First-principles data

1. COOH on Mo(110) with 10.7 preadsorbed CO per nm², 1.12 nm² cell: rev-vdW-DF2 closest O(ads)–Mo(surf) contact 2.17 Å, closest C(ads)–Mo(surf) contact 2.19 Å, r_max(O–C), adsorbate-internal bonds 1.38 Å, oxygen–hydrogen bond length in the adsorbate 0.98 Å